{"compound": "intermetallic Fe3Ni3Ga2", "space_group": "Fmmm", "method": "PBEsol+DMFT", "computed band gap [eV]": 0.0}
{"compound": "barium gallium aluminum silicide (Ba4Ga4AlSi3)", "space_group": "I-42m", "method": "vdW-DF2", "remark": "doubtful: it includes the strain energy of another functional's geometry", "energy of mixing from BaGaAl and BaGaSi in the P4/nmm structure [meV/atom]": 11.10}
{"compound": "CaMgAsCl", "space_group": "R-3m", "method": "r2SCAN+D3(BJ)", "remark": "without LO-TO splitting", "top optical phonon [cm-1]": 302}
{"compound": "Ag3TiRh4", "space_group": "P4/mmm", "method": "BEEF-vdW", "volume [Å³/atom]": 16}